We ran r2SCAN on r2SCAN+rVV10 geometries on a C atom (in C4HF5; bonded to 2 F and C) of reacted hexafluorobutadiene (split into C4HF5 (with H from the slab, on N) and F (with no bond to the surface)) on AlN(0001) with NH2 (θ = 3/4) and NH3 (θ = 1/4) coadsorbed on separate top-layer Al atoms (at a coverage of 1.00/nm²) (remark: the slab has an unscreened polarization field; other products may be lower) and found that its Bader effective charge of carbon in the ground state is 0.94 e, its Bader charge of C with the core hole (hole charge included) is 0.24 e and its increase in the adsorbate's Bader electron population with the core hole (an overestimate of the charge transfer) is 0.30. When a C atom (bonded to H and 2 C, and to Mo of the surface; C-C 1.45 Å, C-surface Mo 2.20 Å; one of 3 alike) of intact adsorbed aniline on clean (110) surface of molybdenum (at a coverage of 0.89/nm²) is calculated with r2SCAN on r2SCAN+rVV10 geometries, the Bader effective charge of carbon in the ground state is -0.12 e, the Bader charge of C with the core hole (hole charge included) is -1.24 e, the increase in the adsorbate's Bader electron population with the core hole (an overestimate of the charge transfer) is 0.85 and the highest minus lowest initial-state C 1s core-level shift (CLS) among like atoms is 0.25 eV. We ran r2SCAN on r2SCAN+rVV10 geometries on a C atom (in C4F3; bonded to 2 C, and to Ru of the surface) of reacted hexafluorobutadiene (split into 3 × F (on Al and Ru) and C4F3 (on Al and Ru)) on clean RuAl(110) (at a coverage of 1.00/nm²) (remark: other products may be lower) and found that its Bader effective charge of carbon in the ground state is -0.19 e, its Bader charge of C with the core hole (hole charge included) is -1.31 e and its increase in the adsorbate's Bader electron population with the core hole (an overestimate of the charge transfer) is 0.77. When a C atom (bonded to F and 2 C, and to Hf of the surface) of intact adsorbed hexafluorobutadiene on hydroxylated monoclinic HfO2(-111), with 2.3 terminal OH and 2.3 bridging OH per nm² (coverage 0.76 per nm²) is calculated with r2SCAN on r2SCAN+rVV10 geometries (remark: a bond of the surface opens), the Bader effective charge of carbon in the ground state is 0.30 e, the Bader charge of C with the core hole (hole charge included) is -0.44 e and the increase in the adsorbate's Bader electron population with the core hole (an overestimate of the charge transfer) is 0.30. We ran r2SCAN on r2SCAN+rVV10 geometries on a C atom (in C6H15O3Si; bonded to 3 H and C; 2.7 Å above the adsorbate-free surface's top heavy atom) of reacted Si(OEt)4 (split into C6H15O3Si (on Ir and O) and C2H5O (on Ir)) on Ir(111)-(2×2) with 0.25 ML of O in fcc sites (at a coverage of 0.98/nm²) (remark: other products may be lower) and found that its Bader effective charge of carbon in the ground state is -0.01 e, its Bader charge of C with the core hole (hole charge included) is -1.12 e and its increase in the adsorbate's Bader electron population with the core hole (an overestimate of the charge transfer) is 0.35. When a C atom (in C4H11O2Si; bonded to 2 H and 2 C) of the adsorbed product of the step O-Si(nPr)(OMe)2* + H2O → O-Si(nPr)(OH)(OMe)* + MeOH (earlier: Si(nPr)(OMe)3 binds at O-H and loses OMe as MeOH) on α-cristobalite SiO2(101) with 4.9 Q³ silanols/nm² (at a coverage of 0.61/nm²) is calculated with r2SCAN on r2SCAN+rVV10 geometries (remark: the product may have lower forms), the Bader effective charge of carbon in the ground state is 0.13 e, the Bader charge of C with the core hole (hole charge included) is -1.03 e and the increase in the adsorbate's Bader electron population with the core hole (an overestimate of the charge transfer) is 0.06. We ran r2SCAN on r2SCAN+rVV10 geometries on a C atom (bonded to H and 2 C) of intact adsorbed hexafluoroacetylacetone (enol) on am-Al2O3 with a surface OH concentration of 7.2 per nm² (at a coverage of 0.90/nm²) (remark: one small patch, and a learned potential made the glass; the surface is metastable, as it has a lower form; less sure, as electrons probably drifted into a level that the hole pulls down) and found that its Bader charge of C with the core hole (hole charge included) is -1.22 e and its increase in the adsorbate's Bader electron population with the core hole (an overestimate of the charge transfer) is 0.15. When a C atom (in CH3; bonded to 3 H, and to 3 Co of the surface) of reacted SiMe3Cl (split into C2H6Si (on Co), CH3 (on Co) and Cl (on Co)) on bare Co(0001) (coverage 1.19 per nm²) is calculated with r2SCAN on r2SCAN+rVV10 geometries (remark: other products may be lower), the Bader effective charge of carbon in the ground state is -0.48 e, the Bader charge of C with the core hole (hole charge included) is -1.24 e and the increase in the adsorbate's Bader electron population with the core hole (an overestimate of the charge transfer) is 0.68. We ran r2SCAN (VASP) on C_Si at the (111) extrinsic stacking fault in Si (silicon) (Fd-3m) (in the q = 0 charge state) and found that its net atomic charge of C from Bader analysis, site nearest the fault plane is -2.4 e, its minimum C–Si separation for the site nearest the fault plane is 2.010 angstrom, its off-center displacement of C at the site closest to the fault plane is 0.00 angstrom, its carbon Bader net charge away from the fault (bulk-like site) is -2.4 e, its shortest C–Si bond length far from the fault is 2.011 angstrom and its off-center displacement of C far from the fault is 0.00 angstrom. We ran r2SCAN on r2SCAN+rVV10 geometries on a C atom (bonded to 3 H and Si; one of 3 alike) of intact adsorbed SiMe3(NMe2) on CoSi2(111) without adsorbates, its outer trilayer consisting of one Co plane between two Si planes (at a coverage of 0.91/nm²) (remark: the hole is probably overscreened in this small cell) and found that its Bader charge of C with the core hole (hole charge included) is -1.45 e and its increase in the adsorbate's Bader electron population with the core hole (an overestimate of the charge transfer) is 0.28. We ran r2SCAN on r2SCAN+rVV10 geometries on a C atom (bonded to 3 H and C) of intact adsorbed EtOH on hydroxylated wurtzite ZnO(0001), with 5.6 bridging OH per nm² (coverage 0.92 per nm²) (remark: the slab has an unscreened polarization field; at best metastable, as a reacted form is lower; a bond of the surface opens) and found that its Bader effective charge of carbon in the ground state is 0.01 e, its Bader charge of C with the core hole (hole charge included) is -1.11 e and its increase in the adsorbate's Bader electron population with the core hole (an overestimate of the charge transfer) is 0.12. We ran r2SCAN on r2SCAN+rVV10 geometries on a C atom (in C3H5O; bonded to O and C, and to Si and Ni of the surface) of reacted EtCOOH (split into C3H5O (on Ni and Si) and OH (on Si)) on bare NiSi(010), in the setting Pnma, whose b is the shortest axis (coverage 0.89 per nm²) (remark: the thin slab distorts; the surface is metastable, as it has a lower form; other products may be lower) and found that its Bader effective charge of carbon in the ground state is -0.26 e, its Bader charge of C with the core hole (hole charge included) is -0.85 e and its increase in the adsorbate's Bader electron population with the core hole (an overestimate of the charge transfer) is 0.92. We ran r2SCAN on r2SCAN+rVV10 geometries on a C atom (bonded to 2 H, N and C) of intact adsorbed BuNH2 on bare Cu(111) (coverage 1.14 per nm²) and found that its Bader effective charge of carbon in the ground state is 0.33 e. We ran r2SCAN on r2SCAN+rVV10 geometries on a C atom (bonded to 3 H and C) of intact adsorbed BuNH2 on (2×2)-O/Ru(0001) (0.25 ML, hcp hollow) (at a coverage of 0.99/nm²) and found that its Bader effective charge of carbon in the ground state is 0.01 e. We ran r2SCAN on r2SCAN+rVV10 geometries on a C atom (bonded to 3 H and N; one of 6 alike) of intact adsorbed HfCp(NMe2)3 on clean TiN(100) (at a coverage of 0.86/nm²) and found that its Bader effective charge of carbon in the ground state is 0.35 e and its highest minus lowest initial-state C 1s core-level shift (CLS) among like atoms is 0.25 eV. We ran r2SCAN on r2SCAN+rVV10 geometries on a C atom (in a molecule with no bond to the surface; bonded to 2 H and 2 C; one of 2 alike) of intact adsorbed Ru(EtCp)2 on am-InGaZnO4 with a surface OH concentration of 6.9 per nm² (at a coverage of 0.86/nm²) (remark: one small patch, and a learned potential made the glass; the surface is metastable, as it has a lower form) and found that its Bader effective charge of carbon in the ground state is 0.12 e, its Bader charge of C with the core hole (hole charge included) is -1.07 e, its increase in the adsorbate's Bader electron population with the core hole (an overestimate of the charge transfer) is 0.07 and its highest minus lowest initial-state C 1s core-level shift (CLS) among like atoms is 0.06 eV.